DFT results

- CsAuC<sub>2</sub> (space group P4/mmm, tetragonal): r²SCAN + spin-orbit coupling magnitude of the valence-band spin splitting 0.00 meV, valence-band spin-splitting strength α<sub>v</sub> 0.00 eV Å, spin-splitting energy ΔE (CB) 0.00 meV, k-linear conduction-band spin-splitting coefficient 0.00 eV Å
- KTlCdF<sub>4</sub> (space group I4mm, tetragonal): r2SCAN per-atom electron population of the occupied K(3p) states 6.0, barycentre of the filled part of the K 3p band referenced to the valence band edge E<sub>v</sub> -11.04 eV, per-atom electron population of the occupied Tl(6s) states 1.9, barycentre of the filled part of the Tl 6s band referenced to the valence band edge E<sub>v</sub> -2.25 eV, per-atom electron population of the occupied Tl(6p) states 0.4, barycentre of the filled part of the Tl 6p band referenced to the valence band edge E<sub>v</sub> -2.43 eV
- Ba<sub>2</sub>AgO<sub>2</sub>Cl (space group R-3m, rhombohedral): HSE06 calculated E<sub>g</sub> (direct) 4.06 eV, calculated fundamental gap including spin–orbit effects 4.02 eV
- Zr<sub>3</sub>SnO<sub>8</sub> (space group P-43m, cubic), 119Sn Mössbauer effect: r2SCAN isomer shift (IS) at the Sn site relative to CaSnO<sub>3</sub> or SnO<sub>2</sub> 0.32 mm/s, QS(Sn) 0.00 mm/s
- LiPaSe<sub>3</sub> (space group C2/c, monoclinic): r²SCAN+rVV10 per-atom electron population of the occupied Pa(6d) states 2.8, per-atom electron population of the occupied Pa(5f) states 1.7, barycentre of the filled part of the Pa 5f band referenced to the valence band edge E<sub>v</sub> -0.89 eV, per-atom electron population of the occupied Se(4p) states 4.4, barycentre of the filled part of the Se 4p band referenced to the valence band edge E<sub>v</sub> -1.53 eV
- C26H24Br2CuN4O8 (space group P-1): r²SCAN+rVV10 shifted to the HSE06 gap direct absorption onset at α = 1 μm⁻¹ 4.27 eV, calculated absorption threshold measured from the band-gap energy 0.63 eV, direct absorption onset at α = 10 μm⁻¹ 5.28 eV, α<sub>direct</sub> at λ = 589 nm 0.00 per μm, ideal PCE at 0.5 μm absorber thickness (direct transitions only) 0.0 %
- SrMnSi<sub>2</sub>O<sub>6</sub> (space group C2/c, monoclinic): HSE06 calculated E<sub>g</sub> (direct) 4.94 eV
- ZrTi<sub>2</sub>Rh<sub>4</sub>As<sub>4</sub> (space group Pm, monoclinic): r2SCAN mean Bader atomic volume of zirconium 13.4 Å3, mean Bader atomic volume of titanium 10.5 Å3, mean Bader atomic volume of rhodium 18.0 Å3, mean Bader atomic volume of arsenic 18.9 Å3